DFT results

Na2SeO4 [Fddd] by r²SCAN -> ΔE(VB1–VB2) 0.06 eV
Fr2NaScI6 [Fm-3m] by r²SCAN+rVV10 -> ΔE(VB1–VB2) 0.00 eV
monoclinic C11H10CrO3 [P2_1/m, monoclinic] by r²SCAN+rVV10 -> ΔE(VB1–VB2) 0.00 eV
KNaAgCl3 [P21/m] by r²SCAN+rVV10 -> ΔE(VB1–VB2) 0.08 eV
monoclinic Ba4Bi2S [C2/m, monoclinic] by r²SCAN+rVV10 -> ΔE(VB1–VB2) 0.08 eV
NaCd2GaF8 [Cmmm] by r²SCAN -> ΔE(VB1–VB2) 0.09 eV
orthorhombic Mg3ZnO4 [Cmmm, orthorhombic] by r²SCAN -> ΔE(VB1–VB2) 0.00 eV
trigonal Ca3Al3SbSi2O14 [P321, trigonal] by r²SCAN -> ΔE(VB1–VB2) 0.00 eV